First-principles data

Mg3SeS2 (Immm), Se_i center
functional: HSE06
remark: further charges may be stable
(+2/0) transition level above the valence band: 0.39 eV
(+2/0) transition level below the conduction band: 2.83 eV

scheelite SrWO4 (I41/a), F on O's site
functional: r2SCAN with HSE06 band edges
(+1/0) donor level above the valence band: 4.21 eV
(+1/0) donor level below the conduction band: 1.84 eV
(0/-1) acceptor level above the valence band: 5.45 eV
(0/-1) acceptor level below the conduction band: 0.60 eV

alpha-quartz silica, H_i–F_O complex
functional: r2SCAN
(+2/0) transition level above the valence band: 2.07 eV
(0/-2) transition level above the valence band: 6.38 eV

SrCu2O2 (I41/amd), O_i center
functional: HSE06
remark: further charges may be stable
(0/-1) acceptor level above the valence band: 0.98 eV
(0/-1) acceptor level below the conduction band: 2.21 eV
(-1/-2) double acceptor level above the valence band: 2.35 eV
(-1/-2) double acceptor level below the conduction band: 0.84 eV

ZnO (F-43m), Al on Zn's site
functional: r2SCAN with HSE06 band edges
remark: further charges may be stable
(+1/0) donor level above the valence band: 2.37 eV
(+1/0) donor level below the conduction band: 0.03 eV
observed: ZnO (wurtzite, P63mc): defect level below the conduction band 51.6 meV (for Al, 4.2 K, shallow donor, Zn site)

α-PbO2-type germania, Al_Ge center
functional: r2SCAN with HSE06 band edges
remark: further charges may be stable
(0/-1) acceptor level above the valence band: 1.25 eV
(0/-1) acceptor level below the conduction band: 2.73 eV

chalcopyrite zinc silicon phosphide (I-42d), P_Si center
functional: HSE06
(+1/0) donor level above the valence band: 1.82 eV
(+1/0) donor level below the conduction band: 0.17 eV

Y3AlO6 (Cmc21), Mg on Al's site
functional: r2SCAN with HSE06 band edges
remark: further charges may be stable
(0/-1) acceptor level above the valence band: 1.10 eV
(0/-1) acceptor level below the conduction band: 4.98 eV